Relaxed structures from a DFT study of the ligand transfer F* + Hacac → acac* + HF, which hands acac to a top Al atom (originally bonded to 5 F) on α-AlF3(11-20)

They can include metastable forms and reference structures, such as a clean host or a free molecule. Learned potentials proposed many of the starting structures, and made any amorphous part.

A slab (Al32C5F96H8O2), relaxed in r2SCAN+rVV10 with the first 20 atoms held:
143
Lattice="11.8504 0 0 4.3882 11.694 0 0 0 27.5" pbc="T T F"
F 0.965 1.328 6.005
F 8.915 1.521 6.021
F 5.028 4.251 6.004
F 12.96 4.435 6.013
F 9.062 7.156 6.022
F 5.164 7.356 6.008
F 13.143 10.1 6.006
F 9.213 10.267 6
F 6.961 2.878 6.901
F 11.018 5.801 6.902
F 15.077 8.724 6.902
F 7.287 11.648 6.902
Al 1.901 1.391 7.354
Al 7.961 1.445 7.357
Al 5.964 4.315 7.354
Al 12.016 4.366 7.356
Al 10.017 7.234 7.358
Al 4.225 7.288 7.354
Al 8.283 10.21 7.353
Al 14.081 10.161 7.354
F 12.882 2.877 7.974
F 5.095 5.803 7.973
F 9.155 8.725 7.973
F 13.211 11.648 7.972
F 6.498 0.765 8.139
F 3.371 2.066 8.113
F 10.553 3.69 8.141
F 7.424 4.988 8.143
F 2.754 6.61 8.106
F 11.48 7.915 8.138
F 6.823 9.532 8.139
F 15.539 10.839 8.146
F 5.38 3.417 8.748
F 12.598 5.263 8.75
F 1.316 0.497 8.755
F 8.547 2.329 8.768
F 9.433 6.349 8.769
F 4.81 8.182 8.753
F 13.493 9.275 8.761
F 8.875 11.098 8.757
F 10.862 1.423 9.247
F 3.065 4.339 9.192
F 7.123 7.259 9.245
F 11.185 10.188 9.243
Al 3.947 2.853 9.646
Al 14.033 5.827 9.642
Al 9.971 2.907 9.678
Al 8.007 5.771 9.677
Al 6.228 8.746 9.672
Al 12.072 8.697 9.668
Al 16.137 11.629 9.678
Al 10.293 11.676 9.669
F 4.925 1.416 10.118
F 8.989 4.339 10.135
F 13.052 7.262 10.117
F 5.256 10.186 10.131
F 3.591 6.457 10.536
F 7.301 0.601 10.602
F 2.542 2.229 10.553
F 11.37 3.539 10.594
F 6.612 5.15 10.605
F 10.671 8.083 10.598
F 7.637 9.367 10.585
F 14.723 11.022 10.596
F 4.563 3.704 11.113
F 13.424 4.971 11.109
F 5.598 7.901 11.146
F 0.538 0.772 11.157
F 9.346 2.062 11.167
F 8.636 6.608 11.168
F 12.688 9.535 11.163
F 9.674 10.832 11.159
F 6.971 2.88 11.603
F 11.03 5.82 11.607
F 15.075 8.746 11.584
F 7.302 11.648 11.606
Al 4.169 7.277 12.049
Al 1.959 1.413 12.065
Al 7.931 1.447 12.075
Al 5.947 4.293 12.07
Al 12.034 4.391 12.061
Al 10.044 7.237 12.07
Al 8.261 10.209 12.06
Al 14.096 10.163 12.063
F 12.898 2.888 12.497
F 5.062 5.79 12.494
F 9.148 8.719 12.503
F 13.192 11.643 12.513
F 3.382 2 12.944
F 2.709 6.721 12.891
F 6.513 0.889 13.031
F 10.606 3.827 12.995
F 7.352 4.869 13.035
F 11.433 7.818 13.042
F 6.852 9.625 12.992
F 15.493 10.75 13.007
F 5.379 3.429 13.526
F 12.633 5.209 13.53
F 4.766 8.112 13.54
F 1.36 0.58 13.568
F 8.545 2.223 13.609
F 9.438 6.455 13.61
F 13.512 9.375 13.609
F 8.85 10.974 13.601
F 10.885 1.442 13.772
F 3.107 4.374 13.797
F 7.071 7.228 13.797
F 11.172 10.19 13.86
Al 10.008 2.917 14.365
Al 7.991 5.777 14.39
Al 2.27 5.861 14.422
Al 6.206 8.733 14.366
Al 12.078 8.703 14.415
Al 16.148 11.647 14.371
Al 10.27 11.69 14.404
Al 3.904 2.873 14.461
F 8.982 4.328 14.833
F 5.24 10.183 14.83
F 4.786 1.347 14.891
F 13.057 7.258 14.886
F 2.401 2.454 15.278
F 3.584 6.439 15.31
H 1.942 3.706 15.698
F 6.773 0.105 15.791
F 10.895 2.994 15.76
F 7.096 8.779 15.757
F 15.314 11.674 15.795
O 13.56 4.694 15.926
F 7.268 5.815 15.876
F 11.293 8.695 15.871
O 4.51 3.718 15.966
C 4.408 4.076 17.162
C 2.056 5.002 17.208
H 12.699 6.728 17.313
H 6.304 4.82 17.634
H 6.171 3.078 17.766
C 3.227 4.615 17.778
H 11.932 5.262 17.885
C 12.878 5.812 17.887
C 5.649 4.012 17.979
H 3.342 4.888 18.818
H 13.165 6.072 18.902
H 5.464 4.121 19.044

A slab (Al32C5F96H8O2), relaxed in r2SCAN+rVV10 with the first 20 atoms held:
143
Lattice="11.8504 0 0 4.3882 11.694 0 0 0 27.5" pbc="T T F"
F 0.965 1.328 6.005
F 8.915 1.521 6.021
F 5.028 4.251 6.004
F 12.96 4.435 6.013
F 9.062 7.156 6.022
F 5.164 7.356 6.008
F 13.143 10.1 6.006
F 9.213 10.267 6
F 6.961 2.878 6.901
F 11.018 5.801 6.902
F 15.077 8.724 6.902
F 7.287 11.648 6.902
Al 1.901 1.391 7.354
Al 7.961 1.445 7.357
Al 5.964 4.315 7.354
Al 12.016 4.366 7.356
Al 10.017 7.234 7.358
Al 4.225 7.288 7.354
Al 8.283 10.21 7.353
Al 14.081 10.161 7.354
F 12.881 2.876 7.974
F 5.094 5.802 7.972
F 9.156 8.726 7.972
F 13.211 11.648 7.973
F 6.498 0.764 8.136
F 3.372 2.069 8.105
F 10.554 3.692 8.143
F 7.425 4.99 8.14
F 2.755 6.613 8.114
F 11.48 7.913 8.141
F 6.826 9.533 8.146
F 15.541 10.84 8.139
F 5.378 3.417 8.746
F 1.316 0.496 8.752
F 8.545 2.33 8.768
F 12.596 5.263 8.751
F 9.431 6.351 8.769
F 4.81 8.181 8.756
F 13.492 9.274 8.76
F 8.873 11.098 8.758
F 10.855 1.42 9.244
F 3.06 4.339 9.191
F 7.116 7.257 9.247
F 11.181 10.185 9.244
Al 3.944 2.852 9.641
Al 14.03 5.826 9.647
Al 9.97 2.909 9.677
Al 8.007 5.772 9.678
Al 6.228 8.744 9.679
Al 12.072 8.697 9.671
Al 16.136 11.627 9.671
Al 10.293 11.676 9.667
F 4.926 1.417 10.115
F 8.988 4.341 10.135
F 13.053 7.264 10.121
F 5.258 10.187 10.131
F 2.536 2.222 10.536
F 7.306 0.595 10.597
F 11.365 3.53 10.605
F 6.608 5.141 10.593
F 3.586 6.449 10.552
F 10.676 8.078 10.604
F 7.642 9.352 10.596
F 14.727 11.006 10.584
F 0.529 0.778 11.146
F 4.554 3.708 11.107
F 13.415 4.975 11.115
F 9.342 2.071 11.167
F 8.632 6.617 11.168
F 5.59 7.907 11.158
F 12.69 9.541 11.161
F 9.677 10.838 11.162
F 6.948 2.859 11.604
F 11.007 5.8 11.605
F 15.064 8.725 11.604
F 7.29 11.627 11.585
Al 1.958 1.402 12.049
Al 7.934 1.442 12.068
Al 5.943 4.287 12.059
Al 12.031 4.386 12.071
Al 10.047 7.232 12.077
Al 4.167 7.266 12.065
Al 8.269 10.21 12.064
Al 14.105 10.164 12.06
F 12.915 2.889 12.494
F 5.079 5.791 12.497
F 9.173 8.73 12.513
F 13.218 11.655 12.503
F 3.417 1.957 12.892
F 2.744 6.679 12.942
F 6.544 0.86 13.04
F 10.625 3.811 13.036
F 7.372 4.852 12.993
F 11.463 7.791 13.037
F 6.872 9.623 13.009
F 15.516 10.749 12.988
F 1.36 0.568 13.541
F 5.345 3.468 13.527
F 12.599 5.249 13.528
F 8.538 2.224 13.609
F 9.43 6.457 13.611
F 4.766 8.1 13.567
F 13.518 9.4 13.602
F 8.854 10.999 13.608
F 10.907 1.452 13.796
F 3.021 4.305 13.796
F 7.09 7.236 13.773
F 11.194 10.182 13.862
Al 3.858 2.819 14.422
Al 9.985 2.902 14.389
Al 7.967 5.761 14.365
Al 6.216 8.726 14.371
Al 12.099 8.684 14.407
Al 16.157 11.639 14.364
Al 10.29 11.671 14.415
Al 2.225 5.806 14.46
F 8.994 4.351 14.832
F 5.274 10.191 14.831
F 4.921 1.421 14.886
F 13.193 7.331 14.892
F 2.546 2.243 15.313
F 3.73 6.227 15.274
H 4.192 4.976 15.691
F 15.259 11.589 15.75
F 7.078 5.682 15.759
F 11.218 8.583 15.801
F 7.048 8.697 15.796
F 10.704 2.862 15.877
O 4.424 3.988 15.92
F 11.077 11.682 15.869
O 13.475 4.96 15.967
C 4.086 3.684 17.205
C 1.729 4.599 17.162
H 5.297 1.961 17.312
H 11.691 3.837 17.627
C 2.915 4.068 17.778
H 11.807 5.579 17.769
C 5.12 2.879 17.882
H 6.064 3.432 17.869
C 12.337 4.649 17.978
H 2.803 3.797 18.818
H 4.841 2.626 18.9
H 12.521 4.536 19.043

A slab (Al32C5F96H8O2), relaxed in r2SCAN+rVV10 with the first 20 atoms held:
143
Lattice="11.8504 0 0 4.3882 11.694 0 0 0 27.5" pbc="T T F"
F 0.965 1.328 6.005
F 8.915 1.521 6.021
F 5.028 4.251 6.004
F 12.96 4.435 6.013
F 9.062 7.156 6.022
F 5.164 7.356 6.008
F 13.143 10.1 6.006
F 9.213 10.267 6
F 6.961 2.878 6.901
F 11.018 5.801 6.902
F 15.077 8.724 6.902
F 7.287 11.648 6.902
Al 1.901 1.391 7.354
Al 7.961 1.445 7.357
Al 5.964 4.315 7.354
Al 12.016 4.366 7.356
Al 10.017 7.234 7.358
Al 4.225 7.288 7.354
Al 8.283 10.21 7.353
Al 14.081 10.161 7.354
F 12.882 2.877 7.975
F 5.094 5.802 7.972
F 9.156 8.726 7.972
F 13.212 11.648 7.972
F 6.497 0.767 8.137
F 3.371 2.071 8.109
F 10.548 3.682 8.122
F 2.754 6.617 8.108
F 11.483 7.918 8.134
F 6.827 9.528 8.149
F 7.42 4.983 8.152
F 15.537 10.83 8.158
F 5.383 3.416 8.747
F 12.601 5.264 8.75
F 1.313 0.494 8.751
F 8.541 2.33 8.767
F 9.423 6.349 8.767
F 4.807 8.179 8.758
F 13.498 9.275 8.762
F 8.875 11.097 8.757
F 10.851 1.408 9.24
F 3.074 4.35 9.186
F 11.194 10.197 9.24
F 7.11 7.249 9.258
Al 3.949 2.859 9.643
Al 14.039 5.835 9.639
Al 9.973 2.902 9.664
Al 8.001 5.762 9.685
Al 6.225 8.74 9.683
Al 12.076 8.705 9.666
Al 16.138 11.624 9.684
Al 10.291 11.678 9.669
F 4.922 1.417 10.117
F 8.999 4.335 10.132
F 13.049 7.265 10.117
F 5.26 10.184 10.138
F 2.537 2.238 10.538
F 11.394 3.534 10.543
F 7.3 0.607 10.599
F 6.621 5.141 10.636
F 3.58 6.472 10.557
F 10.659 8.101 10.573
F 7.637 9.353 10.596
F 14.743 11.012 10.632
F 0.541 0.781 11.147
F 4.562 3.711 11.107
F 13.444 4.974 11.107
F 9.348 2.059 11.159
F 8.635 6.604 11.167
F 5.586 7.905 11.168
F 12.7 9.537 11.166
F 9.677 10.829 11.158
F 11.044 5.83 11.542
F 6.968 2.881 11.621
F 7.303 11.641 11.586
F 15.079 8.748 11.65
Al 12.036 4.396 12.01
Al 10.052 7.239 12.038
Al 1.972 1.419 12.051
Al 7.929 1.448 12.071
Al 5.929 4.278 12.102
Al 4.164 7.268 12.082
Al 8.264 10.209 12.063
Al 14.093 10.167 12.1
F 12.879 2.888 12.482
F 5.059 5.786 12.512
F 9.152 8.713 12.504
F 13.19 11.65 12.518
F 3.39 1.995 12.921
F 10.554 3.838 12.868
F 2.72 6.697 12.947
F 6.53 0.886 13.039
F 11.454 7.808 12.983
F 6.855 9.624 13.008
F 7.339 4.855 13.084
F 15.455 10.772 13.096
F 1.366 0.56 13.524
F 5.327 3.432 13.537
F 12.578 5.206 13.513
F 8.566 2.234 13.599
F 9.475 6.428 13.579
F 4.774 8.077 13.591
F 13.487 9.374 13.634
F 8.844 10.984 13.599
F 10.883 1.459 13.81
F 3.038 4.34 13.844
F 7.102 7.234 13.802
F 11.161 10.182 13.819
Al 10.046 2.964 14.274
Al 8.031 5.792 14.386
Al 6.216 8.731 14.381
Al 12.03 8.68 14.392
Al 10.274 11.683 14.407
Al 16.21 11.677 14.411
Al 3.828 2.83 14.512
Al 2.22 5.823 14.459
F 9.015 4.305 14.837
F 5.239 10.178 14.847
F 4.856 1.363 14.9
F 13.019 7.254 14.881
F 2.439 2.239 15.287
F 3.491 6.351 15.431
F 11.179 3.293 15.492
H 12.463 4.196 15.666
F 6.783 0.009 15.796
F 11.112 8.603 15.765
F 7.05 8.746 15.803
F 11.16 0.187 15.911
O 13.301 4.693 15.886
F 7.432 5.88 15.919
O 4.508 3.776 15.956
C 4.283 4.299 17.065
C 1.735 4.543 17.215
H 6.348 4.203 17.578
H 5.641 5.804 17.557
C 2.99 4.455 17.697
H 11.744 3.694 17.806
C 5.457 4.764 17.849
H 11.792 5.451 17.9
C 12.377 4.544 18.074
H 3.047 4.526 18.775
H 5.274 4.74 18.921
H 12.64 4.469 19.125

A slab (Al32C5F95H7O2), relaxed in r2SCAN+rVV10 with the first 20 atoms held:
141
Lattice="11.8504 0 0 4.3882 11.694 0 0 0 27.5" pbc="T T F"
F 0.965 1.328 6.005
F 8.915 1.521 6.021
F 5.028 4.251 6.004
F 12.96 4.435 6.013
F 9.062 7.156 6.022
F 5.164 7.356 6.008
F 13.143 10.1 6.006
F 9.213 10.267 6
F 6.961 2.878 6.901
F 11.018 5.801 6.902
F 15.077 8.724 6.902
F 7.287 11.648 6.902
Al 1.901 1.391 7.354
Al 7.961 1.445 7.357
Al 5.964 4.315 7.354
Al 12.016 4.366 7.356
Al 10.017 7.234 7.358
Al 4.225 7.288 7.354
Al 8.283 10.21 7.353
Al 14.081 10.161 7.354
F 12.879 2.877 7.974
F 5.093 5.802 7.972
F 9.155 8.725 7.973
F 13.211 11.648 7.973
F 6.494 0.761 8.123
F 3.366 2.073 8.112
F 10.55 3.687 8.135
F 7.425 4.989 8.136
F 2.76 6.617 8.137
F 11.482 7.912 8.136
F 6.819 9.528 8.127
F 15.54 10.837 8.15
F 5.369 3.419 8.74
F 1.319 0.497 8.753
F 8.541 2.329 8.766
F 12.593 5.259 8.763
F 9.431 6.348 8.766
F 4.81 8.176 8.762
F 13.494 9.271 8.759
F 8.874 11.1 8.754
F 10.859 1.418 9.245
F 3.048 4.344 9.213
F 7.12 7.259 9.241
F 11.185 10.185 9.235
Al 3.941 2.853 9.649
Al 9.965 2.902 9.669
Al 8.003 5.768 9.672
Al 14.022 5.827 9.667
Al 12.072 8.699 9.667
Al 6.236 8.75 9.665
Al 16.146 11.631 9.684
Al 10.297 11.679 9.658
F 4.93 1.418 10.111
F 8.988 4.337 10.129
F 13.047 7.265 10.128
F 5.264 10.184 10.13
F 7.318 0.597 10.571
F 2.539 2.235 10.556
F 11.365 3.533 10.584
F 6.603 5.152 10.59
F 3.568 6.455 10.593
F 10.67 8.073 10.588
F 7.649 9.374 10.563
F 14.738 11.005 10.596
F 4.559 3.72 11.094
F 9.688 10.831 11.146
F 0.55 0.775 11.157
F 9.35 2.062 11.161
F 13.396 4.999 11.163
F 8.63 6.606 11.161
F 5.612 7.914 11.161
F 12.703 9.533 11.16
F 6.976 2.878 11.565
F 11.012 5.799 11.625
F 15.085 8.729 11.635
F 7.315 11.659 11.589
Al 8.271 10.222 12.041
Al 1.977 1.42 12.087
Al 7.925 1.444 12.054
Al 5.947 4.277 12.057
Al 11.991 4.354 12.065
Al 10.034 7.236 12.062
Al 4.21 7.282 12.07
Al 14.106 10.172 12.07
F 12.883 2.885 12.498
F 5.082 5.793 12.502
F 9.142 8.72 12.487
F 13.202 11.65 12.499
F 3.386 2.015 12.949
F 6.84 9.638 12.944
F 6.5 0.876 12.973
F 10.576 3.786 13.008
F 7.363 4.868 12.996
F 2.793 6.739 13.023
F 11.438 7.818 13.007
F 15.513 10.745 13.006
F 5.358 3.421 13.479
F 1.357 0.573 13.565
F 8.515 2.214 13.599
F 12.543 5.159 13.607
F 9.447 6.456 13.605
F 4.797 8.065 13.621
F 13.51 9.396 13.611
F 8.845 10.968 13.587
F 7.113 7.255 13.744
F 10.882 1.432 13.809
F 3.055 4.389 13.79
F 11.154 10.187 13.789
Al 6.274 8.76 14.348
Al 5.891 0.006 14.373
Al 9.958 2.888 14.392
Al 7.981 5.776 14.359
Al 14.003 5.806 14.368
Al 12.051 8.731 14.38
Al 16.156 11.64 14.384
Al 3.898 2.882 14.533
F 8.96 4.341 14.823
F 13.044 7.276 14.82
F 5.289 10.181 14.831
F 4.835 1.332 14.877
F 2.482 2.427 15.327
F 6.868 0.092 15.706
F 7.183 8.784 15.724
F 10.723 2.9 15.849
F 7.151 5.799 15.789
F 11.265 8.713 15.829
F 15.252 11.536 15.76
O 4.714 3.775 15.87
O 2.922 5.74 15.892
C 4.98 4.152 17.043
C 3.354 6.014 17.082
H 14.809 8.096 17.175
H 7.02 3.864 17.417
H 6.072 2.379 17.486
C 4.337 5.249 17.667
C 6.073 3.434 17.759
H 13.512 7.09 17.786
C 2.749 7.195 17.759
H 4.664 5.519 18.66
H 6.014 3.557 18.838
H 3.132 7.333 18.767
